We ran DD-PBE0 on HSE06 geometries on Mg on Al's site next to Y on Al's site in alpha-Al2O3 in R-3c (charge +2, spin 3/2, about C1 symmetry, nucleus: Al with 6 O at 1.83 to 2.00 Å, 1.89 Å from the atom with the most spin) and found that its ²⁷Al C_Q is -3.26 MHz and its ∫(ρ↑ − ρ↓) dV over the atom's Voronoi cell is -0.009 electrons.
We ran r²SCAN on HSE06 geometries on a Zn_Al center in wurtzite AlN in P63mc, hexagonal (charge 0, spin 1/2, about C3v symmetry, nucleus: Al with 4 N at 1.85 to 1.91 Å, 3.76 Å from the atom with the most spin, mean of 6 alike) and found that its ²⁷Al C_Q is -3.09 MHz and its ∫(ρ↑ − ρ↓) dV over the atom's Voronoi cell is -0.001 electrons.
When the Al_Zr–Al_Zr complex in HfO4Zr in Pc, monoclinic (polar orthorhombic phase, Hf and Zr in alternate (001) planes, charge -1, spin 1/2, about C1 symmetry, nucleus: Al with 6 O at 1.87 to 2.04 Å, part of the defect, 1.87 Å from the atom with the most spin) is calculated with PBEsol on HSE06 geometries (remark: this charge is never the stable one), the ²⁷Al C_Q is -5.84 MHz and the ∫(ρ↑ − ρ↓) dV over the atom's Voronoi cell is -0.006 electrons.
When the W_Hf–Al_Hf complex in monoclinic HfO2 (charge -2, spin 3/2, about C1 symmetry, nucleus: Al with 6 O at 1.86 to 2.18 Å, part of the defect, 3.79 Å from the atom with the most spin) is calculated with DFT-HSE06, the ²⁷Al C_Q is 3.53 MHz, the quadrupolar asymmetry parameter η_Q is 0.76, the ∫(ρ↑ − ρ↓) dV over the atom's Voronoi cell is 0.004 electrons, the s-orbital spin population in the atom's PAW sphere is 0.002 electrons and the PAW-sphere p spin population of the atom is 0.001 electrons.